Simulation summary

SrCa2PbTe2Se2 (P2/m) by r2SCAN meta-GGA (remark: doubtful) → me* 0.32 mₑ
KTlH2I4 (I422) by DFT (PBEsol) (remark: doubtful) → me* 0.33 mₑ
Mg3HgSSe3 (Amm2) by DFT (PBEsol) → me* 0.14 mₑ
monoclinic Ba2Cu2HfS5 (C2/m, monoclinic) by HISS → me* 0.48 mₑ
monoclinic MgPb3S4 (C2/m, monoclinic) by r2SCAN meta-GGA → me* 0.27 mₑ
YCuS2 (P-421m) by r2SCAN meta-GGA → me* 0.40 mₑ
rhombohedral NaBiSeTe (R3m, rhombohedral) by DFT (PBEsol) → me* 0.14 mₑ
MgZn2Se3 (P3m1) by DFT (PBEsol) → me* 0.11 mₑ
KLiO (I4/mmm) by DFT (PBEsol) → me* 0.49 mₑ
cubic SrTiIrIn (F-43m, cubic) by r2SCAN meta-GGA → me* 1.19 mₑ
CsMgZnBO3Br2 (R3) by mBEEF → me* 0.47 mₑ
rhombohedral LuLiSSe (R-3m, rhombohedral) by r2SCAN+D4 → me* 0.76 mₑ
tetragonal Be2MgCdSe4 (I-4, tetragonal) by DFT (PBEsol) → me* 0.19 mₑ
rhombohedral NaAgCaPbCl6 (R3, rhombohedral) by r2SCAN+rVV10 → me* 1.25 mₑ
Pb2HfGeN4 (Cm) by r2SCAN meta-GGA → me* 0.53 mₑ
orthorhombic TiSi3C4 (Pmm2, orthorhombic) by r2SCAN+D3(BJ)-ATM → me* 0.47 mₑ
tetragonal CaCu2SiS4 (I-42m, tetragonal) by DFT (PBEsol) (remark: doubtful: two programs disagree under PBEsol) → me* 0.60 mₑ
trigonal Pb2SnSTe2 (P3m1, trigonal) by DFT (PBEsol) (remark: doubtful: the gap is so narrow that the bands may be inverted) → me* 0.11 mₑ
monoclinic PbMg3TeSSe2 (Cm, monoclinic) by WC → me* 0.39 mₑ
trigonal CdHgZn2S4 (P3m1, trigonal) by DFT (PBEsol) → me* 0.10 mₑ
Ba3Ga3Ge2SbO14 (P321) by DFT (PBEsol) → me* 0.37 mₑ
tetragonal LiNaMoO4 (I-4, tetragonal) by r2SCAN meta-GGA → me* 3.08 mₑ
tetragonal AgAlCl4 (I-4, tetragonal) by SG4 → me* 0.53 mₑ
monoclinic Ag5BiF8 (C2/m, monoclinic) by r2SCAN meta-GGA → me* 1.42 mₑ